DFT results

1. Ca2SiGeO6 (space group Fm-3m): GGA-PBEsol (remark: doubtful: the cell and its end members may not have kept one structure) mixing enthalpy with respect to Pm3̄m CaSiO₃ and Pm3̄m CaGeO₃ 1.785 meV/atom